DFT results

When InP(110) (F-43m) grown on ZnTe(110) (F-43m) is calculated with r2SCAN+rVV10, the reversible work per unit area to separate the interface into two free surfaces is 1.25 J/m^2, the shortest cross-interface distance d_min is 2.33 angstrom and the interface dipole is -0.05 eV.
When Pmmn Cu3Al(001) on P4/nmm WO3(001) is calculated with r2SCAN+rVV10, the shortest film–substrate distance is 1.76 angstrom and the interface dipole is -1.48 eV.
When YAg(111) (Pm-3m) grown on Cu2CdSiTe4(001) (I-42m) is calculated with r2SCAN+rVV10 (remark: this method failed a lab check: work of separation), the work per unit area to separate the interface into two free surfaces is 2.43 J/m^2.
We ran r2SCAN on the interface between Cd3Zn and a-Al2O3 (remark: a learned potential made the glass; this method failed a lab check: effective work function on HfO₂) and found that its effective work function of the metal on the dielectric is 3.729 eV.
We ran r2SCAN+rVV10 with HSE06 band edges on RuAl(110)/CaZrO3(001) and found that its n-type barrier height is 2.01 eV.
We ran r2SCAN+rVV10 on bilayer SbI3 and found that its energy per unit area required to separate the layers is 0.195 J/m^2, its interlayer sliding stiffness is 9.6 GPa/nm and its interlayer gap between outermost atomic planes is 3.373 angstrom.
When Cu2WS4/antimonene bilayer is calculated with r2SCAN+rVV10 with HSE06 band edges (remark: this method failed a lab check: barrier for holes), the valence band offset of the bottom layer with respect to the top layer is 1.350 eV.
When PbTiO3/K0.5Ag0.5Ta0.5Sb0.5O3 on GdScO3(001) is calculated with a dielectric-dependent hybrid with spin–orbit coupling, the valence band offset of the first layer with respect to the second layer is 1.195 eV, the theoretical band gap E_g of the first layer is 2.424 eV and the theoretical band gap E_g of the second layer is 4.778 eV.
When Ca(111) (Fm-3m) grown on K3As(10-10) (P63/mmc) is calculated with r2SCAN+rVV10 (remark: this method failed a lab check: work of separation), the work per unit area to separate the interface into two free surfaces is 0.44 J/m^2.
We ran r2SCAN+rVV10 on Ag2SO4(011) (Fddd) grown on SiGe(110) (F-43m) and found that its work per unit area to separate the interface into two free surfaces is 1.51 J/m^2, its shortest film–substrate distance is 1.77 angstrom and its interface dipole is -1.22 eV.
When β-Al0.25In0.25Ga1.5O3/β-(AlxGa1−x)2O3 (x = 0.375), (001) orientation, at the in-plane lattice constant of β-Ga2O3 is calculated with a dielectric-dependent hybrid with spin–orbit coupling (remark: this method failed a lab check: barrier for holes), the valence band offset of the first layer with respect to the second layer is 0.036 eV.
We ran r2SCAN+rVV10 on I41/a BaWO4(101) on Pbca HfO2(010) and found that its work per unit area to separate the interface into two free surfaces is 1.20 J/m^2, its shortest film–substrate distance is 2.03 angstrom and its interface dipole is -2.85 eV.
We ran r2SCAN+rVV10 with HSE06 band edges on WSe2(0001) (P63/mmc) on top of Na2S(111) (Fm-3m) and found that its valence band offset of the film with respect to the substrate is -0.16 eV and its conduction band offset of the film with respect to the substrate is -2.33 eV.
When amorphous Si0.8Al0.2O1.9 on monolayer WS2 is calculated with dielectric-dependent PBE0 (remark: a learned potential made the glass; this method failed its lab check), the theoretical gate dielectric bandgap is 8.977 eV.
When Zr3GeO8(001) (I-42m) on top of SbI3(10-11) (R-3) is calculated with r2SCAN+rVV10 with HSE06 band edges, the valence band offset of the film with respect to the substrate is -2.74 eV and the conduction band offset of the film with respect to the substrate is 0.79 eV.
When ThN(100) (Fm-3m) grown on Al2O3(100) (C2/m) is calculated with r2SCAN+rVV10 (remark: this method failed a lab check: work of separation), the work per unit area to separate the interface into two free surfaces is 0.86 J/m^2.
We ran r2SCAN on the interface between largely disordered Ni3Hf and a-ZrO2, with 7 interfacial O atoms per nm² (remark: a learned potential made the glass; this method failed its lab check) and found that its effective work function of the metal on the dielectric is 4.061 eV.
When SrWO4(001) (I41/a) grown on Gd3NbO7(010) (Cmcm) is calculated with r2SCAN+rVV10, the work per unit area to separate the interface into two free surfaces is 0.85 J/m^2, the shortest film–substrate distance is 2.35 angstrom and the interface dipole is -0.44 eV.
When bilayer SnI4O12 is calculated with r2SCAN+rVV10, the energy per unit area required to separate the layers is 0.683 J/m^2, the interlayer sliding stiffness is 49.6 GPa/nm and the interlayer gap between outermost atomic planes is 1.039 angstrom.
We ran r2SCAN+rVV10 on Er(0001) (P63/mmc) grown on InP(110) (F-43m) and found that its shortest film–substrate distance is 2.63 angstrom and its interface dipole is -0.88 eV.
When Ge substituting for Si at the Si(111)/SiO2 interface (abrupt model) (1.95×10¹⁴ per cm²) is calculated with r2SCAN (remark: energies inside the oxide are probably several eV too high; an idealized interface; this method failed its lab check), the energy for O-site substitution in the SiO2 interior with respect to the main interfacial site is 3.13 eV.
When CaGe on a 4H-SiC(0001) substrate is calculated with r2SCAN with HSE06 band edges (remark: this method failed its lab check), the n-type barrier height is 0.77 eV and the p-type barrier height is 2.37 eV.
When Sb(0001) on ZnF2(100) (rutile structure) is calculated with r2SCAN+rVV10, the equilibrium interfacial distance d_0 is 2.64 angstrom.
When In(101) on Ga2O3(0001) (corundum structure) is calculated with r2SCAN+rVV10 with HSE06 band edges, the n-type barrier height is 1.47 eV.